Calculated properties

WMo2ReSe8 in Pmm2, -1% biaxial strain in the (010) plane by GFN1-xTB (tight binding) (remark: doubtful: it relaxed to a cell whose proportions differ from the given one's by over 8%) -> calculated band gap 0.00 eV
Pb₂ZrTiO₆ in Pmm2 by DFT-PBEsol -> calculated band gap 2.29 eV